Computed values

Calculations on the MnP-type NiSi (111) twin boundary with Ti in place of Si (0.88 solute atoms per nm²) with RPBE (remark: not checked against measurements) yield a segregation energy at the most favorable site relative to the corresponding bulk NiSi site, negative if segregating of -0.39 eV.